Computed values

Q: What does RPBE//r²SCAN+rVV10 give for the removal of one surface atom as AlF3(g) on RuAl(110) slab, initially bare, with F surface coverage of 12.0 atoms per square nanometre (in-plane supercell area: 1.00 nm2) (remark: not checked against measurements; a rebuilt layer, which a real surface needn't reach; an upper bound; r2SCAN+rVV10's magnetism here may be an artefact)?
A: The removal energy of the most easily removed site found, with surface species providing any ligands is 1.99 eV.

Q: What does r²SCAN+rVV10 give for the reaction N(surface) + 3/2 F2(g) → 3 F(surface) + 1/2 N2(g) on F-substituted β-Si3N4(0001) (rearranged, initially clean, 0.7 N replaced per nm², 3 F per replaced N) (in-plane supercell area: 1.50 nm2) (remark: not checked against measurements; a rebuilt layer, which a real surface needn't reach; its edge-sharing tetrahedra may be unusually reactive)?
A: The cumulative average reaction energy up to this coverage, starting from zero is -15.78 eV.